Simulation summary

Q: What does r2SCAN give for K2UW2O10 (Pnma)?
A: The electron band mass is 11.00 m₀.